compound  case  method  remark  energy difference relative to the AbBcA BaCcB stacking configuration [meV per unit cell]  interlayer separation measured between the facing planes of atoms [angstrom]
bilayer of α-In2Se3 (fourfold side up) on α-In2Se3 (fourfold side down) midway between AbBcA BaCcB and AbBcA CbAaC stacking  stacking order: bottom → top, anions: uppercase  LDA  not checked against measurements; a layer's own planes slip at some shifts, so it may keep its form only by symmetry  25.07  2.949
bilayer of α-In2Se3-type Ga2S3 (fourfold side up) on α-In2Se3-type Ga2S3 (fourfold side down) midway between AbBcA BaCcB and AbBcA CbAaC stacking  stacking order: bottom → top, anions: uppercase  optB86b-vdW  not checked against measurements; sensitive to the choice of valence shells  15.72  3.189